Calculated properties

compound	space group	case	method	remark	energy of formation [eV]
Ag$_5$Cu$_4$	P$\bar{3}$m1	neutral interstitial nitrogen atom (N$_{i}$), 36-atom supercell, Cu-rich conditions	GGA-PBEsol	-	0.9
C$_2$Hf$_3$N$_3$Ti$_2$	Imm2	neutral missing titanium atom (V$_{Ti}$) (next to 4 C and 2 N), 50-atom simulation cell, with respect to the elemental phases	SevenNet-0 (machine-learned potential)	-	4.5
Cu$_3$Ni$_2$Y$_2$	C2/m	neutral missing copper atom (V$_{Cu}$) (6-fold site), 28-atom simulation cell, with respect to the elemental phases	MACE-MPA-0 (machine-learned potential)	-	1.2
LuO$_8$ScTa$_2$	C2	neutral missing tantalum atom (V$_{Ta}$) (site 1 of 2), 24-atom simulation cell, with respect to the elemental phases	GGA-PBEsol	-	16.8
AgGaSr$_2$	P4/mmm	neutral silver on the gallium site (Ag$_{Ga}$), 32-atom simulation cell, with respect to the elemental phases	SOGGA11	doubtful: it includes the strain energy of another functional's geometry	0.3
Ba$_3$CaFe$_2$O$_9$	P$\bar{3}$m1	neutral calcium on the iron site (Ca$_{Fe}$), 30-atom simulation cell, with respect to the elemental phases	r²SCAN+rVV10	-	2.0
Sc3CoIn2	P4/mmm	neutral Sc vacancy (12-fold site), 24-atom cell, from the pure elements	MACE-MPA-0 (machine-learned potential)	-	1.4
Ca$_2$CoIn$_8$	P4/mmm	neutral missing calcium atom (V$_{Ca}$), 33-atom simulation cell, with respect to the elemental phases	PET-OMAD-S (machine-learned potential)	-	2.0
F$_2$MgMn$_2$O$_8$P$_2$	P1	neutral missing fluorine atom (V$_{F}$) (next to 1 Mg and 1 Mn), 30-atom simulation cell, with respect to the elemental phases	LDA	doubtful: it includes the strain energy of another functional's geometry	4.8
MoS$_2$Se$_2$Ti	Pm	neutral titanium on the molybdenum site (Ti$_{Mo}$) (next to 5 S and 1 Se), 24-atom simulation cell, with respect to the elemental phases	BEEF-vdW	doubtful: it includes the strain energy of another functional's geometry	-0.6
Au$_2$Ca$_5$Sn	Fmmm	neutral tin on the calcium site (Sn$_{Ca}$) (site 1 of 3), 32-atom simulation cell, with respect to the elemental phases	AM05	doubtful: it includes the strain energy of another functional's geometry	-0.1
Si$_8$Ti$_3$W	C222	neutral missing silicon atom (V$_{Si}$) (next to 5 Si, 3 Ti and 2 W), 24-atom simulation cell, with respect to the elemental phases	LDA	doubtful: it includes the strain energy of another functional's geometry	2.5